| Compound | Space group | Method | Result |
|---|---|---|---|
| C4H4N8 | P21/c, No. 14 | r2SCAN+rVV10 shifted to the HSE06 gap | refractive index n (λ → ∞) 1.89; high-frequency dielectric constant 3.59; refractive index at a wavelength of 589 nm 1.99; long-wavelength Δn 0.774; birefringence at 589 nm 0.944; photon energy at which the direct absorption coefficient reaches 1 μm⁻¹ 3.46 eV |
| Ba3LaO9Sn2 | P-3m1, No. 164 | HSE06 | largest absolute integrated magnetization in any O atomic sphere 0.14 Bohr magnetons |
| ErHoO2Se | P21/m, No. 11 | r2SCAN | n-type DOS effective mass 1.3 m_e; effective density of states for electrons at T = 300 K 3.7e+19 cm^-3; CB1–CB2 separation 0.00 eV; mh* 0.83 m_e; mh* (DOS) 2.6 m_e; effective valence band density of states (300 K) 1e+20 cm^-3 |
| CFeMgMn2 | P4/mmm, No. 123 | r2SCAN | mean atomic volume 12.7 Å³/atom |
| F6MgPd | P-31c, No. 163 | HSE06 | calculated Eg^dir 4.09 eV; calculated SOC-corrected band gap 4.09 eV |
| C9H13Ga | P-1, No. 2 | r2SCAN+rVV10 shifted to the HSE06 gap | refractive index for 589 nm light polarised at an angle of 40° to the b-axis 1.63; refractive index for 589 nm light polarised at an angle of 22° to the a-axis 1.86; n(589 nm) at 30° from c 1.89 |
| Bi2Cu2InO4Te2 | I4/mmm, No. 139 | r2SCAN+rVV10 | n(In 5s) per atom summed over filled states 0.6; In 5s-band center vs. EF (occupied states) -6.84 eV; n(In 5p) per atom summed over filled states 0.7; In 5p-band center vs. EF (occupied states) -5.28 eV; n(O 2p) per atom summed over filled states 4.9; O 2p-band center vs. EF (occupied states) -4.40 eV |
| orthorhombic AgGaS2 | - | r2SCAN+SOC | SOC-induced valence-band spin splitting 6 meV; linear-in-k valence-band spin-splitting parameter 0.09 eV Å; conduction-band spin splitting 0.00 meV |
| InRh3Y2 | P-3m1, No. 164 | r2SCAN | real part of the dielectric function at 633 nm -4.0; imaginary relative permittivity (2nk) at 633 nm 13 |
| La2SrZn3 | P4/mmm, No. 123 | r2SCAN | n(La 5d) per atom summed over filled states 2.8; La 5d-band center vs. EF (occupied states) -1.56 eV; n(La 4f) per atom summed over filled states 0.2; La 4f-band center vs. EF (occupied states) -0.92 eV; n(Zn 3d) per atom summed over filled states 10; Zn 3d-band center vs. EF (occupied states) -7.20 eV |
| H7K2Ta | C2/c, No. 15 | r2SCAN shifted to the HSE06 gap | photon energy at which the direct absorption coefficient reaches 1 μm⁻¹ 3.70 eV; calculated onset–gap separation (E_onset − E_gap) 0.05 eV; photon energy at which the direct absorption coefficient reaches 10 μm⁻¹ 3.75 eV; absorption coefficient at 589 nm from direct transitions 0.00 per μm; ideal solar conversion efficiency of a 0.5 micron thick PV cell without phonon-assisted absorption 0.5 % |
| AuCrSe3Sn | Cmcm, No. 63 | r2SCAN | saturation magnetic polarisation Js 0.25 T; P(EF) 74 % |
| C4H4N6O2 | P21/c, No. 14 | r2SCAN+rVV10 | energy separation between the two highest valence bands 0.00 eV |
| Tb2Tl | Pmmn, No. 59 | r2SCAN | ε2 at 3 eV excluding the intraband (Drude) term 11; ε2 at 5 eV excluding the intraband (Drude) term 7.0 |
| Cu2Ga2STe3 | C2, No. 5 | r2SCAN+rVV10 shifted to the HSE06 gap | refractive index n (λ → ∞) 3.07; high-frequency dielectric constant 9.44; refractive index at a wavelength of 589 nm 3.68; long-wavelength Δn 0.044; birefringence at 589 nm 0.175; photon energy at which the direct absorption coefficient reaches 1 μm⁻¹ 1.59 eV |
| IrMo3Zr2 | P63/mmc, No. 194 | r2SCAN | EFG tensor eigenvalue Vzz for Zr -1.55 ×10²¹ V/m²; EFG asymmetry (Zr) 0.00; Zr quadrupolar coupling magnitude 6.58 MHz; position of the highest-frequency peak in the zirconium NQR spectrum 1.97 MHz; EFG tensor eigenvalue Vzz for Mo -7.63 ×10²¹ V/m²; EFG asymmetry (Mo) 0.10 |